GaNaCs$_2$F$_6$ in P-3m1, trigonal was studied in r²SCAN, where its volume equals 19.1 A^3/atom.